DFT results

At the HSE03 level, Gd2Au2Sn (P4/mbm) shows a density of states within about 0.2 eV of the Fermi energy of 0.394 states/eV per atom, a spin polarisation in the vicinity of the Fermi level of -1.67 % and a largest atomic spin magnetic moment of 7.123 Bohr magnetons.